SnCoMnHf in F-43m
functional: PET-OMat-S (machine-learned potential)
lowest optical phonon at the zone centre (negative if imaginary): 161.7 cm⁻¹

Cu11Rh in C2/m
functional: GFN1-xTB (tight binding)
lowest optical phonon at the zone centre (negative if imaginary): 68.06 cm⁻¹

Al2InAs3 in Imm2
functional: GGA-PBEsol
lowest optical phonon at the zone centre (negative if imaginary): 64.93 cm⁻¹

SnCuF6 in I4/m
functional: GGA-PBEsol
lowest optical phonon at the zone centre (negative if imaginary): -39.34 cm⁻¹

Ni2LaMgP2 in P-3m1
functional: SevenNet-l3i5 (machine-learned potential)
lowest optical phonon at the zone centre (negative if imaginary): 99.46 cm⁻¹

C14H12N2O4 in P-1, under an applied pressure of 3 GPa
functional: r²SCAN+D3(BJ)
lowest optical phonon at the zone centre (negative if imaginary): 78.92 cm⁻¹

NiCoZr2Sb2 in P-4m2
functional: MACE-MPA-0 (machine-learned potential)
lowest optical phonon at the zone centre (negative if imaginary): 111.0 cm⁻¹

RbZn4P3 in R-3m
functional: PBEsol+D3(BJ)
lowest optical phonon at the zone centre (negative if imaginary): 53.50 cm⁻¹

Ta3HfO6 in R-3
functional: PET-OMat-S (machine-learned potential)
lowest optical phonon at the zone centre (negative if imaginary): 92.05 cm⁻¹

Ta2Nb3Pt in Cmmm
functional: MACE-MPA-0 (machine-learned potential)
lowest optical phonon at the zone centre (negative if imaginary): 78.41 cm⁻¹

Bi2Zn2Ba in P-3m1
functional: GGA-PBEsol
lowest optical phonon at the zone centre (negative if imaginary): 23.15 cm⁻¹

Al2Sc3Y3N8 in R3m
functional: GGA-PBEsol
lowest optical phonon at the zone centre (negative if imaginary): 67.24 cm⁻¹

La2Nb2O7 in C2/m
functional: MACE-MPA-0 (machine-learned potential)
lowest optical phonon at the zone centre (negative if imaginary): 65.68 cm⁻¹

V3Ge in Pm-3n, on the lattice of V3Sn
functional: r²SCAN
lowest optical phonon at the zone centre (negative if imaginary): 115.9 cm⁻¹

AgNb3Ta2 in Cmmm
functional: GGA-PBEsol
lowest optical phonon at the zone centre (negative if imaginary): 85.48 cm⁻¹

Zr2FeSi2 in C2/m
functional: GGA-PBEsol
lowest optical phonon at the zone centre (negative if imaginary): 131.3 cm⁻¹

GaCaF5 in Immm
functional: MACE-MPA-0 (machine-learned potential)
lowest optical phonon at the zone centre (negative if imaginary): 30.22 cm⁻¹

In2FeYb in Cmcm
functional: MACE-MPA-0 (machine-learned potential)
lowest optical phonon at the zone centre (negative if imaginary): 60.92 cm⁻¹

MgSb2 in Cmce
functional: SevenNet-l3i5 (machine-learned potential)
lowest optical phonon at the zone centre (negative if imaginary): 29.00 cm⁻¹

CoBa2PO6 in Fm-3m
functional: MACE-MPA-0 (machine-learned potential)
lowest optical phonon at the zone centre (negative if imaginary): -124.0 cm⁻¹

La2RbTlO4 in P-6m2
functional: GGA-PBEsol
lowest optical phonon at the zone centre (negative if imaginary): 33.26 cm⁻¹

SnSrS3 in Cmcm
functional: PET-MAD-S 1.6 (machine-learned potential)
lowest optical phonon at the zone centre (negative if imaginary): 63.81 cm⁻¹

C4H10O in P1, under an applied pressure of 3 GPa
functional: rVV10
lowest optical phonon at the zone centre (negative if imaginary): 82.68 cm⁻¹

Ni2PtTiGe2 in P4mm
functional: PET-OMat-S (machine-learned potential)
lowest optical phonon at the zone centre (negative if imaginary): 66.87 cm⁻¹